DFT results

We ran r2SCAN+rVV10 on one Ni atom on free-standing monolayer 1H-WSe2 with one W vacancy (where it lands from above, in a periodic sheet of 80 atoms) and found that its highest occupied level relative to vacuum on the atom side is -5.02 eV and its lowest unoccupied molecular orbital (LUMO) energy with respect to the vacuum on the atom's side of the sheet is -4.47 eV. When N_O in amorphous Ga-Zn oxide (Ga:Zn = 2:1) (charge +1, as N bonded to an O, with O bonded to Ga at 1.91 Å, Zn at 2.16 Å, and N bonded to Ga at 1.92 Å, Ga at 1.93 Å, Zn at 1.99 Å) is calculated with r2SCAN (remark: a learned potential made the glass), the r(O–N) is 1.524 Å, the maximum harmonic wavenumber ν̃_max of the defect atoms, host held fixed is 800 cm⁻¹, the net charge on that O (Bader partitioning) is -0.87 e and the net charge on that N (Bader partitioning) is -0.94 e. We ran ωB97M-V//ωB97X-D3(BJ) on the gas-phase electron-impact dissociative ionization e + NbF4(NCO) → NbF4⁺ + NCO + 2e (remark: not checked against measurements) and found that its thermodynamic threshold energy at 0 K is 11.99 eV. We ran ωB97X-D3(BJ) on the gas-phase ligand exchange Rh(C2H4)2Cp + AlCl3 → Rh(C2H4)2Cl + AlCpCl2 and found that its 298 K reaction entropy at 1 bar is 23.9 J/(mol K) and its ZPE correction to ΔH_rxn is -1.4 kJ mol⁻¹. When the gas-phase dissociative ionization e⁻ + LaCl2(OMe) → LaCl2 + OCH3⁺ (rearranged) + 2 e⁻ is calculated with PBE0-D3(BJ)//ωB97X-D3(BJ) (remark: not checked against measurements), the thermodynamic threshold energy at 0 K is 12.14 eV. When an O atom (bonded to 2 In and 1 Ga; 2.83 Å from the defect) at an O vacancy holding two H (charge +2; as one H on metal and a hydroxyl; the missing O was bonded to 1 In, 1 Ga and 1 Zn; nearest metals Ga at 1.6 Å, Zn at 2.0 Å, Zn at 3.0 Å, In at 3.0 Å and In at 3.6 Å) in amorphous InGaZnO4 of low density (5.24 g/cm³) is calculated with LAK on r2SCAN geometries (remark: such values missed their lab check; a learned potential made the glass), the ¹⁷O QCC (C_Q) is 4.27 MHz. We ran LAK on r2SCAN geometries on an H atom (neighbours Zn at 1.60 Å (which has 3 O), Zn at 1.69 Å (4 O); nearest O at 2.27 and 2.57 Å) at an O vacancy holding one H (charge 0; as H on metal; the missing O was bonded to 2 In and 2 Zn; nearest metals In at 1.8 Å, In at 2.0 Å, In at 2.5 Å, Zn at 2.5 Å and Zn at 2.8 Å) in amorphous In-Ga-Zn oxide (In:Ga:Zn = 5:1:6) (remark: a learned potential made the glass; it may ionize in a larger cell; this form is never the stable one in HSE06) and found that its spin-up minus spin-down s-electron count in the atomic PAW sphere is 0.016 electrons. When the point defect Ga_i in monoclinic Ga2O3 (net spin 0 μB at charge +3 and 1 μB at charge +2) is calculated with r2SCAN (remark: one charge is never the lowest (negative U); such energies were too low in their lab check), the Franck-Condon photoionization energy for electron release from charge +2 is 1.75 eV. We ran HSE06 ΔSCF on r2SCAN+rVV10 geometries on an O atom (bonded to C and Sn; accepting an H bond from O; one of 4 alike) of intact adsorbed Sn(OMe)4 on α-cristobalite SiO2(101) with 4.9 single silanols per nm² (coverage 0.61 per nm²) (remark: not checked against measurements) and found that its core-level O 1s binding-energy shift (relative to O bonded to C and Sn in gaseous Sn(OMe)4) is -0.49 eV. When the point defect P_Ge in argutite (GeO2) is calculated with r2SCAN, the Bader charge of the P atom in charge state +1 is 3.74 e. We ran HSE06 on the point defect Er_Si in zinc-blende Ge0.5Si0.5 (F-43m, no. 216) (ordered model, charge +1, Er relaxed off the site) (remark: rough, as its electronic state depends on the k-points) and found that its interatomic distance from Er to each of its 2 nearest Ge among the neighbours of Er and of its original site is 2.69 Å, its k_stretch(Er–Ge) for the 2 nearest Ge neighbouring Er or its starting site is 6.3 eV/Å², its erbium–germanium separation for the 3rd to 4th closest Ge atoms in the combined coordination environment of Er and its starting site is 2.83 Å and its longitudinal spring constant between erbium and its 3rd through 4th nearest germanium atoms among the neighbors of its relaxed and initial positions is 5.1 eV/Å². When an extra Al atom in amorphous SiO2 (charge +1, Fermi level at mid-gap, mean over cells' lowest sites) is calculated with r2SCAN (remark: not checked against measurements; a learned potential made the glass), the dissolution energy relative to bulk Al is 0.61 eV and the E_sol vs. isolated Al atom is -2.97 eV. When an adlayer of CH3O on Rh(211) (1.07 nm² cell) is calculated with r2SCAN+rVV10//rev-vdW-DF2 (remark: the slab's lower magnetic state isn't used), the adlayer energy of formation normalized per adsorbate, 0.9 adsorbates per nm², reference gases CH4, H2O and H2 is 0.38 eV, the adlayer energy of formation normalized per adsorbate, 3.7 adsorbates per nm², reference gases CH4, H2O and H2 is 0.50 eV, the adlayer energy of formation normalized per adsorbate, 5.6 adsorbates per nm², reference gases CH4, H2O and H2 is 0.66 eV, the adlayer energy of formation normalized per adsorbate, 7.5 adsorbates per nm², reference gases CH4, H2O and H2 is 0.77 eV, the adlayer energy of formation normalized per adsorbate, 8.4 adsorbates per nm², reference gases CH4, H2O and H2 is 0.85 eV and the adlayer energy of formation normalized per adsorbate, 9.4 adsorbates per nm², reference gases CH4, H2O and H2 is 0.96 eV. We ran r2SCAN+rVV10//rev-vdW-DF2 on the decomposition of surface-bound COOH to surface-bound CO2 and hydrogen adatom on Mo(110) (remark: the same calculation in rev-vdW-DF2 missed its lab check) and found that its E_TS − E_IS, with the adsorbed reactant as initial state is 0.79 eV. When an isolated slab with 8 metal-atom layers built from bulk P42/nmc HfO2 in the (112) orientation (indexed on a 3.6 × 3.6 × 5.2 Å cell, with 3 × (O replaced by NH) on each face per 36 Å² cell) is calculated with r2SCAN+rVV10 (remark: not checked against measurements; sensitive to the arrangement of H), the magnitude of the vacuum-level offset between the two faces is 0.00 eV and the Δ(E_vac − E_VBM) relative to the bare film (bulk VBM, mean of the two faces) is -0.75 eV. We ran rev-vdW-DF2 on HMe-amd adsorbed on Al-terminated RuAl(100) (HMe-amd: N,N'-dimethylacetamidine) and found that its change in zero-point vibrational energy (ZPVE) upon adsorption is 0.04 eV, its Bader net charge Q_ads is -1.68 e, its work-function difference between the surface with and without the adsorbate, one adsorbate per 1.07 nm² is -0.44 eV and its highest harmonic wavenumber of the adsorbate is 3295 cm⁻¹.